Simulation summary

the reaction CH3CH2I* → CH2CH2I* + H* on Ru(0001) precovered with 5.9 Cl per nm², 1.02 nm² cell by rev-vdW-DF2 (remark: this method missed its lab check on clean surfaces' barriers; the barrier may be too high, as the path starts above the reactants' lowest state; any barrier to entering the layer is left out) => energy of the activated complex relative to the reactant in the gas phase -0.05 eV
MoOF₄(ads) → MoF₄(ads) + O(ads) on Mo(110) at a C₂H₅ precoverage of 3.6 nm⁻², 1.12 nm² cell by r2SCAN+rVV10//rev-vdW-DF2 (remark: the same calculation in rev-vdW-DF2 missed its lab check on clean surfaces' barriers) => energy of the activated complex relative to the reactant in the gas phase -4.14 eV, ETS(covered) − ETS(clean), both relative to the gas phase -0.08 eV
RhCl(PF₃)₂(ads) → Rh(PF₃)₂(ads) + Cl(ads) on Rh(211) at a CH₃ precoverage of 7.9 nm⁻², 1.78 nm² cell by RPBE//rev-vdW-DF2 (remark: the barrier may be too high, as the path starts above the reactants' lowest state; the saddle has no imaginary mode on a rigid slab; the layer rearranges into a higher form than its reference, and a lower one may exist; the search may have missed a lower arrangement of the layer) => energy of the activated complex relative to the reactant in the gas phase 3.18 eV
the reaction Ir(MeCp)(cod)* → Ir(cod)* + (MeCp)* on Ir(111) precovered with 7.4 O per nm², 1.61 nm² cell, cod: 1,5-cyclooctadiene by RPBE//rev-vdW-DF2 (remark: any barrier to entering the layer is left out; DFT didn't follow the whole path) => energy of the activated complex relative to the reactant in the gas phase 2.01 eV
SiH₃CH₃* → CH₃* + SiH₃* step on Si-terminated tetragonal-phase MoSi₂(112) at an Br pre-coverage of 6.5 nm⁻², 1.24 nm² cell by r2SCAN+rVV10//rev-vdW-DF2 (remark: the same calculation in rev-vdW-DF2 missed its lab check on clean surfaces' barriers; the layer has a lower arrangement that the search missed; the surface itself rearranges; the layer rearranges into a higher form than its reference, and a lower one may exist) => energy of the activated complex relative to the reactant in the gas phase 2.14 eV, ETS(covered) − ETS(clean), both relative to the gas phase 1.21 eV